NaH2AsO4·H2O (space group P2_1/m, no. 11) by r2SCAN+rVV10 => 11 component of the elastic stiffness tensor in Voigt notation 39.2 GPa, 12 component of the elastic stiffness tensor in Voigt notation 25.5 GPa, 13 component of the elastic stiffness tensor in Voigt notation 28.3 GPa, 22 component of the elastic stiffness tensor in Voigt notation 79.1 GPa, 23 component of the elastic stiffness tensor in Voigt notation 26.8 GPa, 33 component of the elastic stiffness tensor in Voigt notation 78.7 GPa
Fe5 Ga2 Mn5 (space group C2/m, no. 12) by r2SCAN => Ga magnetic moment -0.13 μB